Simulation summary

Hf3ZrCN2 in I4mm, on the lattice of Hf3NbCN2; r2SCAN; electron-phonon resistivity at 300 K 35 μΩ-cm
NbAg4 in I4/m, -3% biaxial strain in the (001) plane; HISS (remark: without LO-TO splitting); highest-frequency Γ mode without LO–TO splitting 196 cm-1
orthorhombic In2Te in No. 63, +2% equibiaxial strain in (100), other strain components zero; optB88-vdW; electronic density of states near the Fermi level (within about 0.2 eV) 0.409 states/eV per atom
trigonal WHfN in No. 157; r2SCAN; atomic volume 13 Å³ per atom
rhombohedral V2O3, (11-20) biaxial strain, ε = -2%; mBEEF; calculated E_gap 0.0 eV [experimental value: unstrained V2O3 (phase not stated): band gap = 0.66 eV (low-temperature insulating phase)]
Zr3MnO in Pm-3m; MACE-MPA-0 (machine-learned potential); lowest zone-centre optic mode frequency (negative when imaginary) 121.8 cm-1
tetragonal AgTi2 in No. 139, uniaxially strained by +1% along [100]; PBEsol; atomic volume 17 Å³ per atom
trigonal Mg2SeTe in No. 156, shear strain of +2.25% between the [0001] and [1-100] directions; HSE06; calculated E_gap 2.6 eV
tetragonal CoTaGe in No. 129, uniaxially strained by -0.75% along [001]; r2SCAN-L; electronic density of states near the Fermi level (within about 0.2 eV) 0.402 states/eV per atom
tetragonal In4CuRh3 in No. 123; r2SCAN; lowest zone-centre optic mode frequency (negative when imaginary) 59.19 cm-1
HfTi2C2 in Immm; r2SCAN-L; atomic volume 13 Å³ per atom
tetragonal GaTi in No. 123; r2SCAN; E_form -0.1 eV atom⁻¹
Rh2ZnIn in P4/mmm; BEEF-vdW; lowest zone-centre optic mode frequency (negative when imaginary) 121.8 cm-1
orthorhombic Bi2Sn2Mg in No. 36, lattice parameters set to MgSn2Sb2 values; vdW-DF3-opt2; electronic density of states near the Fermi level (within about 0.2 eV) 0.350 states/eV per atom
hexagonal ZnSnSe2 in No. 186; rev-vdW-DF2 (remark: without LO-TO splitting); highest-frequency Γ mode without LO–TO splitting 225 cm-1
AgInGa4Te4Se4 in P-42m; r2SCAN (remark: doubtful); directional harmonic mean hole mass ⟨1/mh*⟩⁻¹ 0.315 m₀
HgIn4As4S in R3m; SevenNet-l3i5+D3(BJ) (machine-learned potential) (remark: without LO-TO splitting); highest-frequency Γ mode without LO–TO splitting 288 cm-1
rhombohedral ZrTe2 in No. 166, (0001) biaxial strain, ε = -0.5%; LDA; lowest zone-centre optic mode frequency (negative when imaginary) 100.5 cm-1
rhombohedral NiRaBr6 in No. 166; optB86b-vdW; atomic volume 29 Å³ per atom
hexagonal Rh3Au in No. 187, lattice parameters set to IrRh3 values; r2SCAN; electronic density of states near the Fermi level (within about 0.2 eV) 1.525 states/eV per atom; ⟨vF⟩ 3.161 10⁵ m/s; Drude plasma energy ħω_p averaged over directions 6.406 eV; Drude plasma frequency for light polarized in the basal plane 6.586 eV; c-axis Drude plasma frequency 6.030 eV; ρ × λ (directional average) 4.924 10⁻¹⁶ Ω m²
monoclinic Sr6S5Se in No. 12; PBEsol; shear sound speed (polycrystalline) 2.932 km s⁻¹; Debye temperature from elastic constants 322.0 K
monoclinic ZrBa2Li2S5 in No. 12; r2SCAN; average high-frequency dielectric constant 5.357; static refractive index n(0) averaged over directions 2.314
hexagonal Au5Sc in No. 189; rev-vdW-DF2 (remark: doubtful: the average over energy may be far from the value at the Fermi level itself, and can even change the other way); electronic density of states near the Fermi level (within about 0.2 eV) 0.510 states/eV per atom
MnAl2S2Se2 in P1; HSE06; calculated density 3.301 g/cm³; mean nearest-neighbour distance 2.327 Å; unit-cell parameter a 5.619 Å; b lattice parameter 5.651 Å; lattice constant c 6.522 Å; Al–neighbour distance averaged over the 4 closest atoms 2.329 Å